Calculated properties

Q: What does HSE06 on r2SCAN+rVV10 geometries give for Hf0.25Zr0.75O2 in the antipolar orthorhombic Pbca structure with a non-compensated O vacancy content of 6.25% (per O site) (fully relaxed, single Zr24Hf8O60 SQS) (remark: not checked against measurements)?
A: The calculated band gap E_g (counting any defect levels) is 2.1 eV.

Q: What does r2SCAN+rVV10 give for an unsupported 5-cation-layer Hf0.5Zr0.5O2 (111) slab cleaved from the monoclinic P21/c phase (Hf/Zr/Hf/Zr plane sequence, 1 O replaced per side per 49 Å² cell, with 2 Cl for every O removed) (remark: not checked against measurements; the k-mesh can miss a band edge)?
A: The average bulk-based EA of the two surfaces is 4.05 eV.

Q: What does harmonic transition-state theory on RPBE//rev-vdW-DF2 give for the reaction SiH2I* → SiHI* + H* on Si-terminated CoSi2(111)?
A: The log₁₀ of the forward rate constant k_f (s⁻¹) at 200 °C is 11.0, the log₁₀ of the forward rate constant k_f (s⁻¹) at 300 °C is 11.3, the log₁₀ of the forward rate constant k_f (s⁻¹) at 400 °C is 11.5 and the log10 of the reverse rate coefficient in s⁻¹ per surface site at 300 °C, for unit coverages of the reacting species is 8.1.

Q: What does r2SCAN+rVV10 give for InCl3 adsorbed on the hydroxylated monoclinic ZrO2 (-111) surface (4.5 bridging OH/nm²) (adsorbed without dissociation, 0.75/nm²) (remark: a bond of the surface opens)?
A: The Bader net charge on the adsorbed molecule or its fragments is -0.13 e and the shift in the local vacuum level above the surface upon adsorption is 1.14 eV.

Q: What does ωB97M-V/SMD//B3LYP-D4 give for the aqueous oxidation of the Si-H bond of Si(OSiH3)(SiH3)2-H (a cluster model of silicon's native oxide) by HO2⁻ (multistep oxidation in 1 M etchant with 3 extra explicit solvent waters) (remark: this method missed its lab check; no saddle was found, so a constrained structure stands in for it)?
A: The electronic energy of the first transition state (Si-O bond formation) relative to the separated reactants is -34.7 kJ mol⁻¹.

Task: estimate the ωB97M-V//ωB97X-D3(BJ) result for the dissociation of gaseous TaO2Cl⁺ into TaOCl and O⁺ (remark: not checked against measurements; a ground state's spin is unsure; spin-contaminated; lacks the spin-orbit correction).
Answer: energy of dissociation at 0 K 10.16 eV

Task: estimate the r2SCAN-D4/SMD//B3LYP-D4 result for the aqueous cleavage of the Si-O bond of Si(CH2Cl)(OH)2-OSiH3 (a cluster model of a low-k film or a silane's monolayer) by F⁻ (associative pathway, 3 additional explicit waters, etchant concentration 1 mol/L) (remark: this method missed its lab check).
Answer: complexation free energy at 25 °C (reactant complex minus separated reactants) 4.3 kJ mol⁻¹, first transition-state free energy referenced to the reactants at infinite separation (silicon–fluorine bond formation, 25 °C) 33.8 kJ mol⁻¹, relative Gibbs energy of the intermediate adduct (25 °C, separated reactants taken as zero) 27.9 kJ mol⁻¹, Gibbs free energy change ΔG on going from the separated reactants to the second TS (Si–O scission) at 25 °C 52.4 kJ mol⁻¹ and Gibbs energy ΔG of the post-reactive complex relative to the reactants at infinite separation (25 °C) 23.3 kJ mol⁻¹

Q: What does r2SCAN+rVV10 give for the band of the antisymmetric C-H stretch of CH3 bonded to O (2 modes per cell) at the reacting site before the step OMe* + H* → MeOH (earlier: MeOH dissociates at a bond to H) on uncovered (0001) face of ruthenium (in-plane cell area of 1.0 nm²)?
A: The average length of the stretching bonds is 1.093 Å and the Cartesian interatomic force constant along the bond is 29.9 eV/Å².